Calculated properties

r²SCAN+rVV10 run on freestanding polar orthorhombic (Pmn2_1) HfO₂ (011) slab with 5 cation layers, indexed on a 3.4 × 5.1 × 3.8 Å cell, 1 HF adsorbed on each face per 43 Å² cell, faces labelled by the as-cut polarization (remark: not checked against measurements; the film left that phase as it relaxed, and what it became depends on the search; rough, as the bare film leaves this phase) finished: total-energy change on adsorption per HF added to the pristine slab (negative if stabilizing) = -2.304 eV
BEEF-vdW on rescaled rev-vdW-DF2 geometries run on subsurface O interstitial in Ti₅Si₃(0001) (Si/Ti termination), weakest-bound of 2 O_ads per cell (4.2 nm⁻²) taken to its lowest-energy site with depth between 2.15 and 4.3 Å, the rest remaining O_ads (remark: the same calculation in rev-vdW-DF2 missed its lab check on pure metals; run without spin, though it may be magnetic) finished: ΔE relative to on-surface O = -2.14 eV
RPBE//rev-vdW-DF2 run on reaction Mo((CH3)3CN)2(N(CH3)2)2* → Mo((CH3)3CN)2(CH3NCH2)(N(CH3)2)* + H* on Mo(321) precovered with 3.0 N(CH3)2 per nm², supercell area of 1.67 nm² (remark: any barrier to entering the layer is left out; further bonds break past the saddle) finished: transition-state energy relative to the gas-phase reactant = 7.52 eV
PBE0-D3(BJ)//ωB97X-D3(BJ) run on gas-phase HfH(CH₃O)₃···AlH₃ adduct formed prior to ligand exchange to HfH₂(CH₃O)₂ and AlH₂(CH₃O), S = 0 (remark: not checked against measurements) finished: enthalpy relative to the separated reactants at 298 K = -135.6 kJ mol⁻¹
HSE run on Ga vacancy point defect near the junction of InP(001) and In₀.₅Ga₀.₅As lattice-coherent with it in the plane, interface 1, 5.2 Å into In₀.₅Ga₀.₅As, 4×As coordination (remark: one site in one model; a metastable level; a broken-symmetry spin state; this method missed its lab check) finished: Et − Ev (-1/-2), In₀.₅Ga₀.₅As = 0.23 eV, trap depth below the In₀.₅Ga₀.₅As conduction band edge, -1/-2 transition = 0.29 eV, Et − Ev (-1/-2), InP = 0.69 eV, trap depth below the InP conduction band edge, -1/-2 transition = 0.63 eV
RPBE on r²SCAN geometries run on cubic rhodium aluminide (RhAl) (space group Pm-3m, no. 221), vacancy-mediated migration of Mg, occupying the Rh lattice site, associated with a missing Rh atom (remark: not checked against measurements; an upper bound; activation energies built on it missed their lab check) finished: 3D migration barrier = 3.32 eV, energy of the highest solute–vacancy exchange transition state above the lowest-energy solute–vacancy pair = 1.39 eV
r²SCAN+rVV10 run on chlorinated α-Al₂O₃(0001), with 5.1 terminal Cl and 5.1 bridging OH per nm², N atom (in C9H24HfN3; bonded to 2 C and Hf, and to Al of the surface; one of 2 alike) of the adsorbed product of the step O-H* + Hf(NEtMe)4 → O-Hf(NEtMe)3* + HNEtMe, surface concentration Γ = 0.73 nm⁻² (remark: the product may have lower forms) finished: shortest N–C bond length = 1.48 Å, longest N–C bond length = 1.51 Å, N-Hf bond distance = 2.30 Å, adsorbate–surface N–Al bond length = 1.91 Å, z coordinate relative to the highest non-hydrogen atom of the slab without adsorbate = -0.2 Å
RPBE run on P substituting for Co at the coincidence interface of Si-terminated CoSi2(111) with N-terminated wurtzite AlN(000-1), 1.10 nm² of interface per solute atom, surface cell ratio 9:13, relative rotation 13.9°, residual AlN strain 0.7% / 0.7% (remark: not checked against measurements; an idealized interface, with no sites tried inside the AlN) finished: minimum segregation energy over all sites, relative to a substitutional site in bulk CoSi₂ (negative if bound) = -0.45 eV
rev-vdW-DF2//r²SCAN+rVV10 run on SnF₄ (001), reaction Sn(PEt3)* + PEt3(g) → Sn(PEt3)2* at a top Sn atom (originally bonded to 6 F), 1.65 nm² supercell (remark: not checked against measurements; a state may be metastable) finished: reaction energy of the ligand's uptake = 0.24 eV
r²SCAN+rVV10 run on alpha-cristobalite SiO₂ (101) surface carrying 4.9 × 10¹⁴ single silanols/cm², band of the O-H stretch of hydrogen-bonded OH bonded to Si (the higher in wavenumber of 2 such; one mode per cell) at the reacting site after the step Hf-O-H* + InMe3 → Hf-O-InMe2* + CH4 (earlier: HfCl4 binds at O-H and loses Cl as HCl, then H2O replaces the grafted group's Cl with OH, releasing HCl (three times)), 1.6 nm² surface cell (remark: the product may have lower forms) finished: avg. bond length (stretching bonds) = 0.981 Å, Cartesian spring constant between the bonded atoms along the internuclear axis = 40.9 eV/Å², H···O H-bond distance = 1.86 Å
HSE06 (partly with r²SCAN force constants) + T-matrix and Boltzmann transport run on zinc blende Ge₀.₅Si₀.₅ (space group F-43m, no. 216), Fe-on-Si substitution, ordered configuration, -2 charge state, 4 unpaired spins, carrier scattering excluded, defect density 1e20 cm⁻³ (remark: the same calculation in r2SCAN missed its lab check on dopants that give free carriers; leaves out scattering by the defect's spin or reorientation; the real, disordered material conducts heat much less well) finished: lattice thermal conductivity κL at 300 K for a boundary mean free path of 20 nm = 7.52 W/m-K, lattice thermal conductivity κL at 300 K for a boundary mean free path of 100 nm = 14.8 W/m-K, lattice thermal conductivity κL at 300 K for a boundary mean free path of 1000 nm = 25.8 W/m-K
r²SCAN run on amorphous indium-zinc oxide (1:5 In:Zn), O atom (bonded to 4 Zn at 1.92 to 2.04 Å) (the lower in coupling of 2 such), sample 3, generated by quenching, no defect introduced (remark: such values missed their lab check; a learned potential made the glass) finished: ¹⁷O NMR quadrupolar coupling parameter C_Q = -2.16 MHz, electric-field-gradient (EFG) asymmetry η = 0.27
HSE run on A-lanthana, defect pair of an Y-on-La substitution and an Y-on-La substitution, lowest-energy structure taken separately for each charge (remark: the supercell may bias an open shell's anisotropy; not checked against measurements) finished: dE_f/dε_∥ ((001) biaxial strain, tension positive, charge state -1, EF = E_VBM) = 63 meV/%, strain derivative of the defect formation energy for uniaxial stress along [100] (tensile strain positive), charge state -1, EF at the VBM, minimum over defect orientations = 2 meV/%, max ∂E_form/∂ε for [100] uniaxial stress, tension positive, maximum taken over orientations, charge state q = -1, εF = VBM = 23 meV/%
GGA-PBEsol run on boron diffusion along the coincidence-site-lattice interface between rhodium (111) and nitrogen-terminated TiN(111), 16:13 supercell match, relative rotation 13.9°, with the strain (-0.4% and -0.4%) applied to TiN (remark: the same calculation in r2SCAN missed its lab check; an idealized interface) finished: migration activation energy Em of the B interstitial along [-101] = 1.48 eV, migration activation energy Em of the B interstitial along [1-21] = 1.48 eV
r²SCAN+rVV10 run on ZrO₂ in the monoclinic P21/c phase, anion-codoped with N (3.12% of anion sites) and Cl (3.12% of anion sites), σ = 0, Zr₃₂O₆₀N₂Cl₂ supercell finished: β = 98.9 degrees, crystal volume per cation-sublattice site = 35.58 Å^3
DD-r²SCAN run on diamond (carbon), defect pair of an interstitial H atom and a substitutional B impurity, net spin moment: 1 μB for charge -1, 0 μB for charge -2 (remark: the pair isn't bound at some charges; such values missed their lab check) finished: relaxation energy in charge state -1, from the equilibrium geometry of charge state -2 = 0.15 eV, S (q = -1, from the q = -2 geometry) = 1.3, ħΩ (charge -1, -1/-2 configuration coordinate) = 120 meV, relaxation energy in charge state -2, from the equilibrium geometry of charge state -1 = 0.17 eV, S (q = -2, from the q = -1 geometry) = 1.5, ħΩ (charge -2, -1/-2 configuration coordinate) = 114 meV
r²SCAN+rVV10 on rev-vdW-DF2 geometries run on clean gold (111) surface, ordered monolayer of the amine C8H19N (R-NH2 → RNH2*, R = octyl), 3.92 molecules per square nanometre, with 2 in the computational cell (remark: not checked against measurements; without the herringbone reconstruction) finished: work function of the bare surface = 5.30 eV
LC-ωPBE-D3(BJ)/SMD//B3LYP-D4 with no outer waters and a literature proton hydration energy run on aqueous acid–base equilibrium [Fe(C₆H₄O₂)(H₂O)₄] ⇌ [Fe(C₆H₄O₂)(OH)(H₂O)₂]⁻ + H⁺ + H₂O, ligand, in any protonation state: catecholate (remark: the same calculation in ωB97M-V/SMD missed its lab check; the method's mean absolute error on like measurements is 4.1 log units) finished: negative base-10 logarithm of the acid dissociation constant at 25 °C = 11.7
HSE run on orthorhombic disilicon dinitride oxide (Si₂N₂O) (space group Cmc2₁, no. 36), defect pair of a N-on-O antisite defect and an Al-on-Si substitution, charge 0, spin 1, about C1 symmetry, nucleus: Si with 4 N at 1.69 to 1.75 Å, 1.75 Å from the atom with the most spin (remark: the isotropic part lacks core polarization) finished: ²⁹Si a_iso = 24.9 MHz, ²⁹Si dipolar hyperfine coupling T (A∥ = a_iso + 2T) = -0.51 MHz
r²SCAN run on Al/P co-substituted Pca2₁ Hf₀.₅Zr₀.₅O₂ (Al on 6.25% of cation sites, P on 6.25% of cation sites), at zero stress, single quasirandom Hf₁₄Zr₁₄Al₂P₂O₆₄ supercell without domain walls, tensor axes: 1 long axis, 3 along P (P = 0 in fluorite) (remark: not checked against measurements; functionals disagree widely) finished: piezoelectric coefficient e33 = -1.35 C/m2
r²SCAN + T-matrix run on 4H-SiC (space group P63mc), Na on Si's site, 4H polytype, quasi-cubic (k) Si site, neutral, 3 unpaired electrons (remark: not checked against measurements; leaves out scattering by the defect's spin or reorientation; the change in the bonds probably reaches beyond the atoms calculated) finished: lowest frequency of resonant phonon scattering, identified from phase shifts, sharp or broad = 5.0 THz
r²SCAN+rVV10 run on bare Nb(110) surface, reaction AlMe3 → AlMe2* + Me* (dissociative adsorption), 1.23 nm² supercell (remark: this method missed its lab check on barriers) finished: Ea from the adsorbed state = 0.10 eV, transition-state energy relative to the separated reactants = -2.34 eV, activation energy of the reverse reaction = 0.47 eV
r²SCAN+rVV10 run on a-TiSi₂O₆, one triplet O2 molecule (remark: not checked against measurements; a learned potential made the glass; the search can miss sites where the gas takes an electron or reacts) finished: E(host + gas) − E(host) − E(free gas) at the most stable site (median of 5 cells) = -0.32 eV, energy of solution from the free gas into the most stable site, zero-point energy included (negative if bound, median of 5 simulation cells) = -0.30 eV
optB88-vdW//rev-vdW-DF2 run on reaction Ru(cod)(CO)3* + O* → Ru(cyclo[CCH2CH2CHCHCH2CH2CH])(CO)3* + OH* on Ru(0001) precovered with 7.5 O per nm², 1.59 nm² cell, cod: 1,5-cyclooctadiene (remark: the same calculation in rev-vdW-DF2 missed its lab check on clean surfaces' barriers; the clean surface's cell may differ in width; the clean surface's value is doubtful) finished: ETS(covered) − ETS(clean), both relative to the gas phase = 1.64 eV